Computed values

crystal, symmetry, method, result
Pb2NiTeO6, C2/m, r2SCAN meta-GGA, largest atomic moment 1.66 μB; magnetisation 0.00 T; lead of parallel spins over the best other order -31.9 meV per magnetic atom
Rb2FeI4, P2_1, r2SCAN+U+rVV10, magnetic moment 0.00 μB per atom
CsNa4Au, I4/mcm, r2SCAN meta-GGA, magnetic moment 0.00 μB per atom
Lu3Ni3Al3H2, P-62m, r2SCAN meta-GGA, magnetic moment 0.00 μB per atom